DFT results

Within LDA, a neutral Mg-on-Mn antisite (site 1 of 2) in MgMn2P2O8F2 [P1] (30-atom cell) is found to have a net spin moment of the cell of 11 μB and a largest spin moment on one atom of 3.493 μB.
Cd at the Ag position in rhombohedral AgCs3K2Sb2 [No. 166] (1 in 4) was studied in LDA (remark: doubtful), where its net spin moment of the cell equals 0.000 μB and its largest spin moment on one atom equals 0.000 μB.
Within r2SCAN+D3(BJ)-ATM, K at the Sr position in tetragonal strontium hafnium oxide (1 in 6) is found to have a net spin moment of the cell of 0.995 μB and a largest spin moment on one atom of 0.080 μB.
Within MS0, neutral antisite Sn on the Na sublattice (site 2 of 2) in rhombohedral CdCl6Na2Sn [No. 146] (30-atom cell) (remark: doubtful) is found to have a net spin moment of the cell of 1 μB.
A neutral Co vacancy in rhombohedral AuCoO2 [No. 166] (28-atom cell) was studied in r2SCAN, where its net spin moment of the cell equals 3 μB and its largest spin moment on one atom equals 0.222 μB.
A neutral Ir vacancy in KIrS2 [R-3m] (28-atom cell) was studied in AM05 (remark: doubtful: the moment doesn't fit the electron count, so bands are partly filled on this k-mesh), where its net spin moment of the cell equals 0.846 μB and its largest spin moment on one atom equals 0.057 μB.
Within r2SCAN, Cr substituting for Ga in alpha-AgGaO2 [R-3m] (25% Cr) is found to have a net spin moment of the cell of 3 μB.
Within LDA, neutral antisite Se on the Ag sublattice in tetragonal AgGa2LiSe4 [No. 82] (32-atom cell) is found to have a net spin moment of the cell of 0.986 μB and a largest spin moment on one atom of 0.312 μB.
Within r2SCAN, Ti at the Mg position in rock-salt magnesium selenide (1 in 16) is found to have a net spin moment of the cell of 1.999 μB and a largest spin moment on one atom of 1.563 μB.
Within LDA, Ag at the Hf position in OII-hafnium(IV) oxide (12.5% Ag) is found to have a net spin moment of the cell of 0.998 μB and a largest spin moment on one atom of 0.250 μB.
Cu substituting for Mn in Rb2MnSe2 [Ibam] (1 in 6) was studied in r2SCAN (remark: not the ground state), where its net spin moment of the cell equals 24 μB and its largest spin moment on one atom equals 4.428 μB.
Within r2SCAN, Li at the Ge position in thortveitite-type scandium digermanate (12.5% Li) is found to have a net spin moment of the cell of 3 μB and a largest spin moment on one atom of 0.694 μB.
Within r2SCAN, a neutral Si vacancy in beta-cristobalite silicon(IV) oxide [No. 122] (24-atom cell) is found to have a net spin moment of the cell of 4 μB and a largest spin moment on one atom of 0.741 μB.
Within r2SCAN, Ge on a lattice site in hcp cobalt metal (1 in 36) (remark: doubtful) is found to have a net spin moment of the cell of 60.28 μB.
Zr at the Bi position in rhombohedral BiCa2O6Ta [No. 148] (1 in 4) was studied in AM05 (remark: doubtful), where its net spin moment of the cell equals 0.183 μB and its largest spin moment on one atom equals 0.026 μB.
A neutral In vacancy in tetragonal In2S4Te [No. 87] (28-atom cell) was studied in r2SCAN, where its net spin moment of the cell equals 3 μB and its largest spin moment on one atom equals 0.201 μB.